Calculated properties

We ran r²SCAN+rVV10 on GaRhSb$_{3}$Y (P3m1, #156) and found that its magnetic moment is 0.00 Bohr magnetons per atom.

When BiCoMn2O6 (Pmc21) is calculated with r²SCAN+U+rVV10 (remark: the magnetic order is undecided), the magnetic moment is 0.00 Bohr magnetons per atom.

When CoGeS3 (P42/mnm) is calculated with DFT (r2SCAN), the magnetic moment is 0.00 Bohr magnetons per atom.

We ran DFT (r2SCAN) on As$_{2}$Ba$_{5}$C (C2/m, #12) (remark: the magnetic order is undecided) and found that its magnetic moment is 0.11 Bohr magnetons per atom.

When GeN$_{4}$Zn$_{2}$Zr (Cm, #8) is calculated with DFT (r2SCAN), the magnetic moment is 0.00 Bohr magnetons per atom.

We ran r²SCAN+rVV10 on ScTe$_{2}$V (P-3m1, #164) and found that its magnetic moment is 0.62 Bohr magnetons per atom.

We ran r²SCAN+rVV10 on CaCrSb (Pnma, #62) and found that its magnetic moment is 0.00 Bohr magnetons per atom.

We ran DFT (r2SCAN) on HfNbNi$_{2}$ (P4/nmm, #129) and found that its magnetic moment is 0.00 Bohr magnetons per atom.

We ran DFT (r2SCAN) on F$_{4}$Zr (P2$_{1}$/c, #14) and found that its magnetic moment is 0.00 Bohr magnetons per atom.

We ran DFT (r2SCAN) on cristobalite-type AsBO$_{4}$ (I-4, #82) and found that its magnetic moment is 0.00 Bohr magnetons per atom.

When InMgSi (P2$_{1}$/m, #11) is calculated with DFT (r2SCAN), the magnetic moment is 0.00 Bohr magnetons per atom.

We ran DFT (r2SCAN) on Mn3ReO8 (P-3m1) and found that its magnetic moment is 0.00 Bohr magnetons per atom.

We ran DFT (r2SCAN) on GaO$_{4}$YZn (Cm, #8) and found that its magnetic moment is 0.00 Bohr magnetons per atom.

We ran r²SCAN+rVV10 on Cu2Ga2TaSe5 (P-1) and found that its magnetic moment is 0.00 Bohr magnetons per atom.

We ran DFT (r2SCAN) on O$_{4}$Sn$_{2}$Zr (I4/mmm, #139) and found that its magnetic moment is 0.00 Bohr magnetons per atom.

We ran r²SCAN+rVV10 on Sc3Ni5Cu7Cd3 (Amm2) and found that its magnetic moment is 0.00 Bohr magnetons per atom.

We ran r²SCAN+rVV10 on AlMoNbO$_{7}$ (P2$_{1}$/c, #14) and found that its magnetic moment is 0.00 Bohr magnetons per atom.

When VPd2Au (I4/mmm) is calculated with DFT (LDA), the magnetic moment is 0.00 Bohr magnetons per atom.

When Mn$_{2}$O$_{5}$S (I4$_{1}$/amd, #141) is calculated with r²SCAN+U, the magnetic moment is 0.00 Bohr magnetons per atom.

We ran DFT (r2SCAN) on Co$_{3}$N$_{5}$W (P31m, #157) and found that its magnetic moment is 0.00 Bohr magnetons per atom.

We ran r²SCAN+rVV10 on RhOSe (Iba2) (remark: the magnetic order is undecided) and found that its magnetic moment is 0.09 Bohr magnetons per atom.

We ran r²SCAN+rVV10 on AuCuFe$_{2}$P$_{2}$ (P4mm, #99) and found that its magnetic moment is 0.00 Bohr magnetons per atom.

We ran r²SCAN+rVV10 on NiTe$_{5}$Ti$_{2}$ (Pm, #6) and found that its magnetic moment is 0.00 Bohr magnetons per atom.

When LaAl3 (P-62m) is calculated with DFT (r2SCAN), the magnetic moment is 0.00 Bohr magnetons per atom.